Simulation summary

ωB97X-D3(BJ) gives the reactant complex of the gas-phase reaction Ru(C2H5)Cp(CO)2 + Si(OH)(OSiH3)3 → Ru(C2H5)(OH)(CO)2 + Si(OSiH3)3(cyclo[CHCHCHCHCH]) (singlet; second reactant: a molecular model of a lone silanol; surface modeled: silica) a Ru-C internuclear distance for the bond broken in going from reactants to products of 2.24 angstrom, a Mayer bond index of the Ru-C bond that the reaction cleaves of 1.91, a Si-O internuclear distance for the bond broken in going from reactants to products of 1.63 angstrom, a Mayer bond index of the Si-O bond that the reaction cleaves of 1.29, a r_Ru–O (bond formed during the reaction) of 3.59 angstrom and a Mayer bond order for the ruthenium–oxygen bond established in the course of the reaction of 0.00. ωB97X-D3(BJ) gives the transition state of the gas-phase protolysis Ru(C2H5)Cp(CO)2 + H2O2 → Ru(OOH)Cp(CO)2 + C2H6 (singlet path, step 1 of 2) a Ru-C internuclear distance for the bond broken in going from reactants to products of 2.36 angstrom, a Mayer bond index of the Ru-C bond that the reaction cleaves of 0.53, a H-O internuclear distance for the bond broken in going from reactants to products of 1.39 angstrom, a Mayer bond index of the H-O bond that the reaction cleaves of 0.30, a r_Ru–O (bond formed during the reaction) of 2.91 angstrom and a Mayer bond order for the ruthenium–oxygen bond established in the course of the reaction of 0.09. ωB97X-D3(BJ) predicts that the gas-phase reaction Ru(cyclo[CHCHCHCHN])(EtCp) + Si(NH2)4 → Ru(cyclo[CHCHCHCHN])(NH2) + Si(NH2)3(cyclo[C(CH2CH3)CHCHCHCH]) (second reactant: a molecular model of an amino group; surface modeled: silicon nitride) has an internuclear separation of the reacting Ru–C bond in the first reactant of 2.16 angstrom, a Mayer bond order in reactant 1 of the Ru–C bond involved in the reaction of 2.51, a Hirshfeld stockholder charge of the first reactant's ruthenium atom of 0.31 e, a length of the reacting Si–N bond in the second reactant of 1.72 angstrom, a Mayer bond order of the reacting Si-N bond in the second reactant of 1.18 and a net atomic charge of Si in the second reactant from Hirshfeld analysis of 0.46 e. ωB97X-D3(BJ) predicts that the gas-phase protolysis Ru(CH3)Cp(CO)2 + N2H4 → Ru(NH2NH)(CH3)(CO)2 + CpH has an internuclear separation of the reacting Ru–C bond in the first reactant of 2.25 angstrom, a Mayer bond order in reactant 1 of the Ru–C bond involved in the reaction of 1.84, a Hirshfeld stockholder charge of the first reactant's ruthenium atom of 0.33 e, a length of the reacting H–N bond in the second reactant of 1.02 angstrom and a Mayer bond order of the reacting H-N bond in the second reactant of 0.99.